trigonal Au2AgInSb(11-20) surface in P3m1, No. 156, 4.3 Å thick
functional: HSE06
calculated band gap: 0.0 eV

rhombohedral ZrTaCoNi3 in R3m, No. 160
functional: PBEsol
calculated band gap: 0.0 eV

TiMo2NbTe4Se4 in Pm
functional: HSE06
calculated band gap: 0.0 eV

tetragonal CdPbP2 in I-42d, No. 122
functional: HSE06
calculated band gap: 0.2 eV

hexagonal Sc2Mn3Ge in P63/mmc, No. 194
functional: HSE06
calculated band gap: 0.0 eV

Ga3Al2PSb4 in R3m, (11-20) surface, 6.4 Å film
functional: HSE06
calculated band gap: 0.6 eV

CaSn2Te3 in P-3m1, (11-20) surface, 6.7 Å film
functional: HISS
calculated band gap: 0.6 eV

orthorhombic ZrPd2Si2(010) surface in Cmc21, No. 36, 22.4 Å thick
functional: r²SCAN
calculated band gap: 0.0 eV

monoclinic PtIn5(100) surface in P21/m, No. 11, 12.5 Å thick
functional: HSE06
calculated band gap: 0.0 eV

tetragonal LiCu2AgZrSe4 in P-42m, No. 111
functional: HSE06
calculated band gap: 2.5 eV

orthorhombic calcium peroxide(001) surface in Immm, No. 71, 11.4 Å thick
functional: r²SCAN
calculated band gap: 2.3 eV

orthorhombic ordered In0.6Al0.4Sb(100) surface in Imm2, No. 44, 9.0 Å thick
functional: LDA
calculated band gap: 0.8 eV